DFT results

SevenNet-l3i5+D3(BJ) (machine-learned potential) gives C24H15F6O8PSe8 [P-1, No. 2] a volume of 12.3 Å³/atom.
r2SCAN predicts that Fe1 In5 Yb1 [P4/mmm, No. 123] (remark: not the ground state; doubtful) has a volume of 22.9 Å³/atom.
HSE06 predicts that Hf3 Pt1 Sb2 Zr3 [P-62m, No. 189] has a volume of 21.5 Å³/atom.
SevenNet-l3i5 (machine-learned potential) gives Hg3 Lu2 Y1 [P4/mmm, No. 123] a volume of 25.0 Å³/atom.